First-principles data

formula & symmetry & functional & remark & ΔHf [eV/atom] \\
\hline
MgNb2O5 & Cmcm & DFT (LDA) & doubtful: it includes the strain energy of another functional's geometry & -2.87 \\
trigonal Mn2Co3Zn & P-3m1, trigonal & SOGGA & - & 0.00 \\
K4ThS4 & C2/m & SCAN & doubtful: it includes the strain energy of another functional's geometry & -1.69 \\
tetragonal Mn2CoZnC & P4/mmm, tetragonal & vdW-DF2 & - & -0.01 \\